Computed values

In6As5Sb (Cm) was studied in PET-OMAD-S (machine-learned potential), where its lowest optical-branch frequency at the BZ center (negative for an imaginary mode) equals 39.58 cm⁻¹.

Within GGA-PBE, a (110) film of HfSi2 (about 11 Å thick, with Nb for the outermost Hf) is found to have a calculated band gap of 0.0 eV.